| Formula | Space group | System | Theory | Remark | Result | experiment |
|---|---|---|---|---|---|---|
| AlB3As4 | No. 187 | - | DFT (LDA) | - | E_f 0.71 eV per atom | - |
| Bi2TiFeO6 | Amm2 | -4.5% biaxial strain in the (001) plane | DFT-PBE | - | total magnetic moment per atom 0.40 Bohr magnetons per atom | - |
| Cs3Sb | Fm-3m | at 2 GPa | DFT (LDA) | - | a 8.515 Å; density 5.601 g/cc; average nearest-neighbor distance ⟨dNN⟩ 3.687 Å | Cs3Sb (phase not stated) at ambient pressure: density 4.54 g/cm³ (X-ray density) |
| Cu2CsBr3 | No. 63 | - | DFT-PBEsol | - | lowest zone-centre optic mode frequency (negative when imaginary) -41.33 cm^-1; mean electronic dielectric constant ε∞ 4.012; static refractive index n(0) averaged over directions 2.003 | - |
| BiSbSeTe2 | - | ultrathin sheet, +3.2% uniaxial strain in its plane, at right angles to a shortest lattice vector | DFT-PBEsol | - | average electron effective mass 0.09 mₑ | - |
| Sr2HfSnSe6 | P4/mmm | at 2.5 GPa | DFT-PBEsol | - | a 7.260 Å; length of lattice vector c 5.112 Å; density 5.832 g/cc; average nearest-neighbor distance ⟨dNN⟩ 2.763 Å; average Se-site bond length (2 nearest neighbors) 2.563 Å | - |
| MnPt3 | Pm-3m | on the lattice of MnNi3 | PET-OMat-S (machine-learned potential) | - | incompressibility 866 GPa | - |
| Zn4GeSiO8 | P3m1 | - | rigid-ion Morse (force field) | without LO-TO splitting | highest-frequency Γ mode without LO–TO splitting 896 cm^-1 | - |
| NbTaO5 | No. 6 | -2% uniaxial strain along [001] | DFT (LDA) | - | direction-averaged hole mass mh (harmonic mean) 1.858 mₑ; strain energy Es 1.406 meV/atom; uniaxial tensile stress (negative in compression) -1.695 GPa | - |
| Al5Sn | No. 12 | - | SevenNet-0 (machine-learned potential) | doubtful: it relaxed to a cell whose proportions differ from the given one's by over 8% | volume 18.6 A^3/atom | - |
| GaAlN2 | P3m1 | - | PBE+D3+SOC | - | calculated bandgap 2.95 eV | - |
| W2ReO9 | No. 164 | -1% uniaxial strain along [11-20] | PET-OMat-S (machine-learned potential) | - | strain energy Es 1.192 meV/atom; uniaxial tensile stress (negative in compression) -2.198 GPa | - |
| Pb2SbNbO6 | No. 38 | +1.2% biaxial strain in the (001) plane | DFT-r2SCAN | - | average electron effective mass 0.69 mₑ | - |
| BaSr2Hf3O9 | P4/mmm | - | DFT-r2SCAN | - | average electron effective mass 0.49 mₑ | - |
| SnPbO2S | No. 123 | - | SevenNet-l3i5 (machine-learned potential) | - | VRH shear modulus G 49.59 GPa; E_Hill 126.9 GPa; elastic stiffness constant C11 215.4 GPa; elastic stiffness constant C12 83.96 GPa; elastic stiffness constant C13 39.42 GPa; elastic stiffness constant C33 141.2 GPa | - |
| SiC3 | Imm2 | - | GFN1-xTB (tight binding) | - | volume 8.4 A^3/atom | - |